HgSe2Zn (space group P3m1), -0.5% biaxial strain parallel to (0001) by Stillinger-Weber (force field) -> total energy per atom referenced to zero strain 0.452 meV per atom, ⟨σ∥⟩ (tension positive) -0.571 GPa
BCo6HfZr (space group P4mm), -1.2% biaxial strain parallel to (100) by PET-OMat-S (machine-learned potential) -> total energy per atom referenced to zero strain 4.116 meV per atom, ⟨σ∥⟩ (tension positive) -4.645 GPa
InN2Sc (space group P3m1), under biaxial strain of +1.5% in the (0001) plane, other dimensions fixed by DFT (PBE) -> total energy per atom referenced to zero strain 6.534 meV per atom, ⟨σ∥⟩ (tension positive) 4.356 GPa
K3OS2 (space group P3), +1.6% biaxial strain parallel to (0001) by DFT (PBE) -> total energy per atom referenced to zero strain 1.443 meV per atom, ⟨σ∥⟩ (tension positive) 0.599 GPa
double perovskite Ba2MgO6W, -0.8% biaxial strain parallel to (001) by CHGNet 0.3.0 (machine-learned potential) -> total energy per atom referenced to zero strain 0.784 meV per atom, ⟨σ∥⟩ (tension positive) -1.172 GPa
Sc6HgAlC2 (space group P4/mmm), -1.5% biaxial strain in the (001) plane by PET-OMat-S (machine-learned potential) -> total energy per atom referenced to zero strain 5.743 meV per atom, ⟨σ∥⟩ (tension positive) -3.409 GPa
PtS4Sn (space group P3m1), -0.8% biaxial strain parallel to (0001) by PBE+D3(BJ) -> total energy per atom referenced to zero strain 1.523 meV per atom, ⟨σ∥⟩ (tension positive) -1.494 GPa
gamma-NOTa, -0.5% uniaxial strain parallel to [010] by SevenNet-0 (machine-learned potential) -> total energy per atom referenced to zero strain 0.253 meV per atom, tension-positive uniaxial stress -1.164 GPa
Na2H3CO4F (space group P21/m), +2% biaxial strain in the (010) plane, other dimensions held by SevenNet-0 (machine-learned potential) -> total energy per atom referenced to zero strain 2.389 meV per atom, ⟨σ∥⟩ (tension positive) 1.731 GPa
ClLi3O (space group Pm-3m), +0.75% biaxial strain parallel to (111) by DFT (PBE) -> total energy per atom referenced to zero strain 0.557 meV per atom, ⟨σ∥⟩ (tension positive) 0.970 GPa
δ-MoN (space group P63mc), -3% uniaxial strain parallel to [1-100] by PET-MAD-S 1.6 (machine-learned potential) (remark: doubtful: the cells may differ in a second way, such as a distortion that only some of them made, so their differences needn't come from the stated change) -> total energy per atom referenced to zero strain -1.169 meV per atom, tension-positive uniaxial stress -9.608 GPa
Fe5Ni (space group C2/m), uniaxial strain ∥ [010]: +2.4%, transverse dimensions constant by DFT (PBEsol) (remark: doubtful) -> total energy per atom referenced to zero strain 3.525 meV per atom
Ba4Bi3NaO (space group I4/mcm), +1% uniaxial strain parallel to [001] by DFT (PBEsol) -> total energy per atom referenced to zero strain 0.394 meV per atom, tension-positive uniaxial stress 0.383 GPa
Al3La3N2O6 (space group Cm), uniaxial strain ∥ [010]: +3%, transverse dimensions constant by MACE-MPA-0 (machine-learned potential) -> total energy per atom referenced to zero strain 8.385 meV per atom, tension-positive uniaxial stress 5.705 GPa
AlAs3In2 (space group P3m1), -1.2% uniaxial strain parallel to [11-20] by DFT (PBE) -> total energy per atom referenced to zero strain 0.872 meV per atom, tension-positive uniaxial stress -0.888 GPa
AlGa3O6 (space group Cm), -1% uniaxial strain parallel to [010] by GFN1-xTB (tight binding) -> total energy per atom referenced to zero strain 0.624 meV per atom, tension-positive uniaxial stress -1.798 GPa
Al2As8Ga3In3 (space group P3m1), under biaxial strain of +2.4% in the (0001) plane, other dimensions fixed by GFN1-xTB (tight binding) -> total energy per atom referenced to zero strain 10.96 meV per atom, ⟨σ∥⟩ (tension positive) 2.864 GPa
wurtzite CSi, -0.75% biaxial strain parallel to (10-10) by CHGNet 0.3.0 (machine-learned potential) -> total energy per atom referenced to zero strain 0.924 meV per atom, ⟨σ∥⟩ (tension positive) -1.793 GPa
alpha-quartz O2Si, +0.8% biaxial strain parallel to (0001) by PET-OMat-S+D3(BJ) (machine-learned potential) -> total energy per atom referenced to zero strain 0.454 meV per atom, ⟨σ∥⟩ (tension positive) 0.720 GPa
Ge5Si (space group P3m1), +1.5% biaxial strain parallel to (11-20) by MACE-MPA-0 (machine-learned potential) -> total energy per atom referenced to zero strain 4.886 meV per atom, ⟨σ∥⟩ (tension positive) 2.231 GPa
CrFe4 (space group C2/m), +1.2% uniaxial strain parallel to [001] by MEAM (force field) -> total energy per atom referenced to zero strain 1.444 meV per atom, tension-positive uniaxial stress 3.222 GPa
Hf4Ti3N7 (space group R-3m), +3% uniaxial strain along [0001] by MACE-MPA-0 (machine-learned potential) -> total energy per atom referenced to zero strain 9.496 meV per atom, tension-positive uniaxial stress 9.398 GPa
Fe3Y (space group R-3m), -1.6% biaxial strain parallel to (0001) by SevenNet-l3i5 (machine-learned potential) -> total energy per atom referenced to zero strain 3.767 meV per atom, ⟨σ∥⟩ (tension positive) -2.468 GPa
anatase (O2Ti), +1% biaxial strain parallel to (001) by DFT (PBEsol) -> total energy per atom referenced to zero strain 1.910 meV per atom, ⟨σ∥⟩ (tension positive) 2.894 GPa
AlAs6Ga5 (space group Cm), +0.75% biaxial strain parallel to (001) by GFN1-xTB (tight binding) -> total energy per atom referenced to zero strain 0.790 meV per atom, ⟨σ∥⟩ (tension positive) 0.776 GPa
Fe2MnNi9 (space group P-3m1), +0.75% uniaxial strain parallel to [1-100] by SevenNet-0 (machine-learned potential) -> total energy per atom referenced to zero strain 0.345 meV per atom, tension-positive uniaxial stress 1.302 GPa
Mg2ZnO3 (space group P-3m1), -3% uniaxial strain along [0001] by SevenNet-0 (machine-learned potential) -> total energy per atom referenced to zero strain 6.468 meV per atom, tension-positive uniaxial stress -6.943 GPa
C8Hf6NbTa (space group C2/m), -4.5% biaxial strain parallel to (001) by r2SCAN meta-GGA (remark: doubtful) -> total energy per atom referenced to zero strain 101.9 meV per atom
N5VW4 (space group P-6m2), -0.75% biaxial strain parallel to (0001) by PET-OMAD-S (machine-learned potential) -> total energy per atom referenced to zero strain 1.921 meV per atom, ⟨σ∥⟩ (tension positive) -4.282 GPa
AlGa4N5 (space group I-4m2), +1.5% biaxial strain parallel to (100) by GFN1-xTB (tight binding) -> total energy per atom referenced to zero strain 3.501 meV per atom, ⟨σ∥⟩ (tension positive) 2.845 GPa
MoSi2Ti (space group P21/m), uniaxial strain ∥ [001]: -3.6%, transverse dimensions constant by MACE-MPA-0 (machine-learned potential) (remark: doubtful: it relaxed to a cell whose proportions differ from the given one's by over 8%) -> total energy per atom referenced to zero strain 15.29 meV per atom, tension-positive uniaxial stress -9.770 GPa
CuZn4 (space group C2/m), +3% uniaxial strain parallel to [100] by MACE-MPA-0 (machine-learned potential) -> total energy per atom referenced to zero strain 3.298 meV per atom, tension-positive uniaxial stress 2.503 GPa